Computed values

| Compound | Symmetry | Theory | Reflectivity (450 nm) [%] | Reflectivity (550 nm) [%] | Reflectivity (633 nm) [%] | Reflectivity (650 nm) [%] |
|---|---|---|---|---|---|---|
| Ru2TaIn | P4/mmm | r2SCAN | 55 | 54 | 51 | 51 |